compound & space group & case & functional & remark & surface formation energy [J m-2] \\
\hline
orthorhombic tin sesquiselenide (001) & Pnma, No. 62 & d_slab = 14.3 Å & r2SCAN+rVV10 & doubtful: it includes the strain energy of another functional's geometry & 0.20 \\
orthorhombic ordered CdSe0.5Te0.5 (010) & Pmc21, No. 26 & d_slab = 7.7 Å & DFT (PBEsol) & - & 0.24 \\
rhombohedral AgTi3Te6 (11-20) & R-3, No. 148 & d_slab = 13.1 Å & HSEsol & doubtful: it includes the strain energy of another functional's geometry & 0.44 \\
rock-salt yttrium monosulphide (001) & - & d_slab = 16.4 Å & DFT-LDA & - & 0.81 \\
tetragonal IrMgGe (100) & P4/nmm, No. 129 & d_slab = 10.2 Å & HSE12 & doubtful: it includes the strain energy of another functional's geometry & 1.41 \\
rhombohedral NbZr2HfN4 (11-20) & R3m, No. 160 & d_slab = 6.4 Å & DFT (PBEsol) & - & 2.81 \\
hexagonal Al3Cu2NiZr3 (10-10) & P-62m, No. 189 & d_slab = 5.6 Å & HSE06 hybrid DFT & doubtful: it includes the strain energy of another functional's geometry & 2.17 \\
PdSe2 & Pa-3 & (010) surface, 15.0 Å film & HSE12 & doubtful: it includes the strain energy of another functional's geometry & -0.07 \\
SrMg4Ga2 & Cmmm & (100) surface, 11.3 Å film & MS0 & doubtful: it includes the strain energy of another functional's geometry & 0.90 \\
CaRuNiSi2 & I-4m2 & (100) surface, 4.0 Å film & BEEF-vdW & doubtful: it includes the strain energy of another functional's geometry & 1.65 \\
monoclinic Mo3Ti4 (110) & C2/m, No. 12 & d_slab = 8.0 Å & EAM (force field) & - & 1.80 \\
tetragonal Pt2Co (110) & I4/mmm, No. 139 & d_slab = 5.7 Å & HSE03 & doubtful: it includes the strain energy of another functional's geometry & 2.06 \\
monoclinic Sn2Zn2Sr (100) & P21/m, No. 11 & d_slab = 9.4 Å & HSEsol & doubtful: it includes the strain energy of another functional's geometry & 0.70 \\
orthorhombic Cu4Pt2Co (010) & Immm, No. 71 & d_slab = 5.4 Å & PET-OMat-S (machine-learned potential) & - & 1.73 \\
BaAg2SiS2Te2 & C2 & (100) surface, 10.7 Å film & r2SCAN meta-GGA & - & 0.23 \\
orthorhombic W3TiN4 (100) & Imm2, No. 44 & d_slab = 7.1 Å & r2SCAN+D3(BJ) & - & 3.05 \\
La2Ni3Ge & P-6m2 & (11-20) surface, 4.1 Å film & DFT (PBEsol) & - & 1.39 \\
monoclinic VZr2N2 (110) & C2/m, No. 12 & d_slab = 8.2 Å & HSE06 hybrid DFT & doubtful: it includes the strain energy of another functional's geometry & 2.72 \\
tetragonal Bi2CuU (100) & P4/nmm, No. 129 & d_slab = 9.0 Å & DFT-LDA & not the ground state & 1.06 \\
monoclinic Cd2SrK2O4 (010) & C2/m, No. 12 & d_slab = 7.4 Å & DFT-LDA & doubtful: it includes the strain energy of another functional's geometry & 0.72 \\
monoclinic Si2CGe (010) & Cm, No. 8 & d_slab = 10.0 Å & r2SCAN meta-GGA & - & 1.13 \\
tetragonal AlCuPt2 (100) & I4/mmm, No. 139 & d_slab = 8.0 Å & HSE06 hybrid DFT & doubtful: it includes the strain energy of another functional's geometry & 2.01 \\
CaCu8As4 & I4/m & (101) surface, 3.6 Å film & HSE06 hybrid DFT & doubtful: it includes the strain energy of another functional's geometry & 0.86 \\
hexagonal Ti4SiC2Sb (11-20) & P-6m2, No. 187 & d_slab = 4.7 Å & SevenNet-0 (machine-learned potential) & - & 1.72 \\
orthorhombic YB (100) & Cmcm, No. 63 & d_slab = 5.3 Å & DFT-LDA & doubtful: it includes the strain energy of another functional's geometry & 1.87 \\
monoclinic AlBa2SiP (010) & P21/m, No. 11 & d_slab = 17.3 Å & MACE-MPA-0 (machine-learned potential) & - & 0.64 \\
trigonal Sn3As2S6 (10-11) & P-3, No. 147 & d_slab = 8.8 Å & HISS & doubtful: it includes the strain energy of another functional's geometry & 0.02 \\
orthorhombic Sn2Au2CuAg (110) & Cmme, No. 67 & d_slab = 8.0 Å & DFT (PBEsol) & - & 0.71 \\
La3Cu & Imm2 & (100) surface, 3.6 Å film & BEEF-vdW & doubtful: it includes the strain energy of another functional's geometry & 0.93 \\
tetragonal YMg5 (101) & P4/mmm, No. 123 & d_slab = 6.7 Å & HSE06 hybrid DFT & doubtful: it includes the strain energy of another functional's geometry & 0.89 \\
HfCuGe2 & P4/nmm & (100) surface, 9.4 Å film & PET-OMAD-S (machine-learned potential) & - & 1.78 \\
Pd2AgSb & Fm-3m & (110) surface, 6.8 Å film & DFT (PBEsol) & - & 1.00 \\